DFT results

nitrogen-on-oxygen substitutional defect in InGaZnO<sub>4</sub> (amorphous, 270 K/ps cooling), site: O, original first shell: 3 Zn at 1.89/1.95/2.10 Å + 1 In at 2.17 Å; r²SCAN (remark: a learned potential made the glass; not checked against measurements, and a related check on crystals missed; the RPA puts such levels lower in energy; one site in one model); transition level below conduction band (+1/-1) 0.80 eV
interstitial oxygen in amorphous Ga<sub>2</sub>O<sub>3</sub>, site optimized at q = 0 to a peroxide unit, with Ga neighbors 1.92 and 2.08 Å from one O and 1.89 and 2.10 Å from the other; HSE06 (relaxed in HSE06) (remark: a learned potential made the glass; not checked against measurements, and a related check on crystals missed; one site in one model); transition level below conduction band (0/-1) 1.42 eV; transition level above valence band (0/-1) 2.28 eV
an O vacancy in amorphous In-Ga-Zn oxide (In:Ga:Zn = 1:3:2), mean over samples; r²SCAN (remark: a learned potential made the glass; not checked against measurements; the RPA puts such levels lower in energy); transition level below conduction band (+2/0, between each charge's most stable site) -0.12 eV
N on O's site in amorphous In-Ga-Zn oxide (In:Ga:Zn = 10:1:1), at an O site originally bonded to Ga at 1.83 Å, Zn at 1.94 Å, In at 2.13 Å; DD-PBE0 (remark: a learned potential made the glass; not checked against measurements, and a related check on crystals missed; one site in one model; may include the glass's own relaxation); transition level below conduction band (+1/-1) 0.47 eV; transition level above valence band (+1/-1) 2.34 eV